DFT results

With SevenNet-l3i5 (machine-learned potential), we obtain for the Cr-Ru-Sn compound CrRu₂Sn [R-3m, no. 166] a formation energy per atom of -0.09 eV atom⁻¹.
With DFT-LDA, we obtain for ordered Sn₀.₁₂₅Ge₀.₇₅Si₀.₁₂₅ [R3m, no. 160] a formation energy per atom of 0.05 eV atom⁻¹.
Calculations on Sn₃Pb₂S₂Se₃ [Imm2, no. 44] with DFT-LDA (remark: doubtful: it includes the strain energy of another functional's geometry) yield a formation energy per atom of -0.49 eV atom⁻¹.
With PET-OMat-S (machine-learned potential), we obtain for the Ru-Ag-Ga compound Ru₂AgGa₄ [I4/mmm, no. 139] a formation energy per atom of -0.11 eV atom⁻¹.
Calculations on Cs₃Cl₂I [P-3m1, no. 164] with WC yield a formation energy per atom of -1.91 eV atom⁻¹.
Calculations on Cs₂MgH₄ (cesium magnesium hydride) [I4/mmm, no. 139] with HSE06 hybrid DFT (remark: doubtful: it includes the strain energy of another functional's geometry) yield a formation energy per atom of -0.26 eV atom⁻¹.
With HSE06 hybrid DFT, we obtain for As₃O₄I [P4/mmm, no. 123] (remark: doubtful: it includes the strain energy of another functional's geometry) a formation energy per atom of -0.55 eV atom⁻¹.
Calculations on MnS (manganese sulfide) [I-4m2, no. 119] with r2SCAN meta-GGA yield a formation energy per atom of -1.15 eV atom⁻¹. As measured, MnS (α, Fm-3m) has a formation enthalpy of -51.2 kcal/mol (298 K).
Calculations on SnF3 [Fm-3m] with PET-MAD-S 1.6 (machine-learned potential) yield a formation energy per atom of -2.57 eV atom⁻¹.
With mBEEF, we obtain for the Sr-Ag-Bi compound SrAgBi [P6₃mc, no. 186] (remark: doubtful: it relaxed to a cell whose proportions differ from the given one's by over 8%) a formation energy per atom of -0.74 eV atom⁻¹.
With DFT-LDA, we obtain for CdIrF6 [R-3] (remark: doubtful: it includes the strain energy of another functional's geometry) a formation energy per atom of -1.89 eV atom⁻¹.
With TPSS, we obtain for SrNiSi (strontium nickel silicide) [P4/nmm, no. 129] a formation energy per atom of -0.48 eV atom⁻¹.
With PET-OMat-S (machine-learned potential), we obtain for the Co-Cu compound CoCu₂ [P-62m, no. 189] a formation energy per atom of 0.22 eV atom⁻¹.
Calculations on the Zr-Ni-Zn compound Zr₂NiZn [P4/mmm, no. 123] with TPSS yield a formation energy per atom of -0.30 eV atom⁻¹.
With r2SCAN+rVV10+SOC, we obtain for the Ca-Au-Zn compound Ca₂AuZn₆ [P-3m1, no. 164] a formation energy per atom of -0.33 eV atom⁻¹.
Calculations on SrLu₂S₄ (strontium lutetium sulfide) [Fd-3m, no. 227] with PBEsol+D3(BJ) (remark: doubtful: it includes the strain energy of another functional's geometry) yield a formation energy per atom of -2.11 eV atom⁻¹.
Calculations on ordered Mg₀.₇₅Hg₀.₂₅Se [Pm-3m, no. 221] with MS2 (remark: doubtful: it includes the strain energy of another functional's geometry) yield a formation energy per atom of -1.01 eV atom⁻¹.
Calculations on SrCoIn2 [Cmcm] with PET-OMat-S (machine-learned potential) yield a formation energy per atom of -0.16 eV atom⁻¹.
With optB88-vdW, we obtain for SrGaAlTe4 [P4/nbm] a formation energy per atom of -0.88 eV atom⁻¹.
With MACE-MPA-0 (machine-learned potential), we obtain for YAgSe₂ (yttrium silver selenide) [C2/m, no. 12] a formation energy per atom of -1.23 eV atom⁻¹.
Calculations on the Zr-Ta-Ir-Rh compound Zr₆Ta₃Ir₂Rh [Cmmm, no. 65] with BEEF-vdW yield a formation energy per atom of -0.41 eV atom⁻¹.
With DFT-LDA, we obtain for SrMoO₄ (strontium molybdenum oxide) [Cmcm, no. 63] (remark: doubtful: it includes the strain energy of another functional's geometry) a formation energy per atom of -2.83 eV atom⁻¹. Measurements on SrMoO4 (I41/a) find a formation enthalpy of -370 kcal/mol, or -2.67 eV/atom (298 K).
With DFT-LDA, we obtain for TlGa4AlP6 [P3m1] a formation energy per atom of -0.31 eV atom⁻¹.
Calculations on the Zn-Sc-Zr compound Zn₂Sc₂Zr [I4/mmm, no. 139] with r2SCAN meta-GGA yield a formation energy per atom of -0.18 eV atom⁻¹.